DFT results

BP (F-43m) with Te on 6.25% of the P sites (2.7×10²¹ cm⁻³), periodic array of neutral dopants, at the undoped r2SCAN lattice, no spin-orbit coupling; TASK on r²SCAN geometries (remark: not checked against measurements); number of free electrons donated by each dopant atom: 1
tantalum disilicide in P6222, N_i migration, fast-diffusion direction, which lies in the (001) plane, NH3/H2 atmosphere at 1 bar per gas, dilute-limit model excluding compound formation; PBEsol + harmonic transition-state theory on rescaled r²SCAN geometries and vibrations (remark: not checked against measurements; a lower path may have been missed); log₁₀[Φ/(atoms m⁻¹ s⁻¹)] at 100 °C: -21.6; log₁₀[Φ/(atoms m⁻¹ s⁻¹)] at 400 °C: -1.6; log₁₀[Φ/(atoms m⁻¹ s⁻¹)] at 800 °C: 7.9
niobium in Im-3m, point defect B_i, B at its preferred site, with 6 Nb in its coordination shell; r²SCAN (remark: rough, from a coarse k-mesh); relaxation volume ΔV_rel: 10.9 Å3
HfSe2-supported ZrSSe layer (S-Zr-Se bottom to top) in AbC AbC registry, stacking written from the bottom layer up, anion sites capitalized, lattice mismatch fully accommodated by strain; HSE06-D3(BJ) on r²SCAN+rVV10 geometries (remark: not checked against measurements); potential step ΔV (upper minus lower vacuum): -60.2 mV